* amorphous In-Ga-Zn-O (In:Ga:Zn = 1:4:1), O atom (bonded to 2 Ga and 1 Zn at 1.90 to 2.07 Å), defect-free, melt-quenched sample 7: r2SCAN with semicore states (remark: such values missed their lab check; a learned potential made the glass) oxygen-17 quadrupolar coupling C_Q 3.89 MHz
* non-crystalline In-Ga oxide of metal composition In:Ga = 1:5, O atom (bonded to 1 In and 2 Ga; 3.31 Å from the defect) at an O vacancy (charge 0; the missing O was bonded to 3 Ga; nearest metals Ga at 1.5 Å, Ga at 1.7 Å, Ga at 1.9 Å, Ga at 3.6 Å and Ga at 3.6 Å): r2SCAN (remark: such values missed their lab check; a learned potential made the glass) oxygen-17 quadrupolar coupling C_Q 5.88 MHz, ηQ 0.05
* low-density a-InGaZnO4 (ρ = 5.53 g/cm³), O atom (neighbours Ga at 1.78 Å (which has 4 O), Ga at 1.79 Å (4 O); 2.94 Å from the defect) at interstitial H (charge -1; as H on metal; nearest metals Ga at 1.5 Å, Ga at 2.7 Å, Ga at 2.8 Å, Ga at 3.2 Å and Zn at 3.3 Å): LAK on r2SCAN geometries (remark: such values missed their lab check; a learned potential made the glass; usually not the lowest form at this charge; includes a lasting rearrangement of the glass) oxygen-17 quadrupolar coupling C_Q -5.91 MHz, ηQ 0.40
* amorphous In-Ga-Zn-O (In:Ga:Zn = 3:2:1), O atom (bonded to 4 In; to 3 In without the defect; 2.81 Å from the defect) at an O vacancy holding one H (charge -1; as H on metal; the missing O was bonded to 2 In, 1 Ga and 1 Zn; nearest metals Ga at 1.9 Å, Zn at 2.1 Å, In at 2.2 Å, In at 2.4 Å and In at 3.6 Å): HSE06 on r2SCAN geometries (remark: such values missed their lab check; a learned potential made the glass; it may ionize in a larger cell; metals trap two of the electrons, and in HSE06 such forms are almost never as stable as charge +1) oxygen-17 quadrupolar coupling C_Q 3.62 MHz